Simulation summary

Formula & Symmetry & System & Method & Remark & Result \\
\hline
Ni5Si2 & Cccm & neutral Ni vacancy (12-fold site), 28-atom cell & HSE06 & - & density of states within about 0.4 eV of the Fermi level 0.318 states/eV per atom \\
CaMg2Cu2(010) surface & Cmc21, orthorhombic & 9.0 Å film & PBEsol & doubtful & density of states within about 0.2 eV of the Fermi level 0.540 states/eV per atom \\
MgLa2Ga2 & P4/mbm & Li substituting for Ga, 1 in 12 & r²SCAN & - & density of states within about 0.4 eV of the Fermi level 0.946 states/eV per atom \\
Li6S2Se & I4/mmm, tetragonal & - & PET-OMat-S (machine-learned potential) & - & bulk modulus 38 GPa \\
Y3PdZn2(110) surface & P4/mmm, tetragonal & 7.5 Å film & r²SCAN & - & work function 3.4 eV \\
In5AlAs6 & R3 & neutral Cu interstitial, 24-atom cell, from the pure elements & vdW-DF3-opt1 & doubtful: it includes the strain energy of another functional's geometry & formation energy 1.5 eV \\
CdZn2STe2 & C222, orthorhombic & - & r²SCAN & - & lattice constant a 4.224 Å; lattice constant b 7.237 Å; lattice constant c 9.704 Å \\
Cr12Ga2Sn & I4/m, tetragonal & - & PBEsol & - & volume 12 Å³ per atom \\
Ca3ZnAl3Ge2(10-10) surface & P-62m, hexagonal & 12.1 Å film & BEEF-vdW & doubtful: it includes the strain energy of another functional's geometry & surface energy 0.9 J/m² \\
Sc3PtGa2Al3 & P-62m, hexagonal & Zr incorporated on the Sc sublattice, 1 in 9 & MACE-MPA-0 (machine-learned potential) & - & substitution energy 0.1 eV \\
L12 NbRh3(311) surface & - & 7.0 Å film & r²SCAN & - & density of states within about 0.2 eV of the Fermi level 0.967 states/eV per atom \\
V4Al5 & I4/mmm & - & HSE06 & - & formation energy -0.2 eV per atom \\
YGaN2 & P3121, trigonal & - & RS-DDH & - & calculated band gap 4.0 eV \\
PdAu7 & Fm-3m, cubic & Pt incorporated on the Pd sublattice, 1 in 4 & HSE06 & - & density of states within about 0.4 eV of the Fermi level 0.217 states/eV per atom \\
NbIr2 & I41/amd & (001) surface, 12.0 Å film & r²SCAN & - & work function 5.0 eV \\
Al2Se5 & C2/m & sheet, 2 layers & r²SCAN+D3(BJ) & - & ionization energy 5.6 eV \\
MnNi2Zn(110) surface & Fm-3m, cubic & 8.0 Å film & r²SCAN+rVV10 & doubtful & spin polarisation near the Fermi level -21.38 % \\
Ta8Zn & I4/mmm, tetragonal & - & PBEsol & - & density of states within about 0.2 eV of the Fermi level 0.904 states/eV per atom; shear modulus (Hill average) 48.91 GPa; Young's modulus (Hill average) 135.4 GPa; elastic constant C11 229.5 GPa; elastic constant C12 203.2 GPa; elastic constant C13 155.7 GPa \\
La2NiGa6(111) surface & Fm-3m, cubic & 20.4 Å film & SevenNet-0 (machine-learned potential) & - & surface energy 0.9 J/m² \\
double perovskite Ba2ScSbO6 & - & Sn incorporated on the Sb sublattice, 1 in 4 & WC & doubtful & net spin moment of the cell 0.003 μB; largest spin moment on one atom 0.000 μB \\
Y4Ag2ZnAl(10-10) surface & R-3m, rhombohedral & 7.3 Å film & BEEF-vdW & - & density of states within about 0.2 eV of the Fermi level 1.097 states/eV per atom \\
PtAuSn4(101) surface & P4/mmm, tetragonal & 7.6 Å film & PBEsol & - & work function 4.1 eV \\
TiRhPdCu & Pmmm, orthorhombic & Ta incorporated on the Ti sublattice, 1 in 8 & MACE-MPA-0 (machine-learned potential) & - & substitution energy 0.8 eV \\
Fe2Co2Al7 & C2/m, monoclinic & - & LDA & - & density of states within about 0.4 eV of the Fermi level 0.609 states/eV per atom; spin polarisation near the Fermi level -22.31 %; largest spin moment on one atom 1.461 μB \\
YAl & Cmcm & (001) surface, 11.0 Å film & HSE06 & doubtful: it includes the strain energy of another functional's geometry & surface energy 1.2 J/m² \\
HfPd5Cu2 & I4/mmm, tetragonal & - & r²SCAN & - & lattice constant a 4.047 Å; lattice constant c 14.19 Å; density 11.97 g/cm³; mean distance to the nearest neighbour 2.643 Å; shortest distance between two atoms 2.596 Å \\
PtNb2S4Se2 & C2/m & sheet, 2 layers & LDA & - & density of states within about 0.2 eV of the Fermi level 0.189 states/eV per atom \\
SrCaNH & Imma, orthorhombic & - & HSE06 & doubtful & hole mass (harmonic mean over directions) 2.865 m_e \\
Pt2Ni5(001) surface & C2/m, monoclinic & 5.7 Å film & PBEsol+DMFT & - & calculated band gap 0.0 eV \\
AuCuIn2Te4 & I-4, tetragonal & - & r²SCAN & - & formation energy -0.3 eV per atom \\
HfGeO4(100) surface & P-421m, tetragonal & 9.2 Å film & HISS & - & ionization energy 9.2 eV \\
ordered Bi2Te2.25S0.75 & Pm, monoclinic & - & rev-vdW-DF2 & - & volume 33 Å³ per atom \\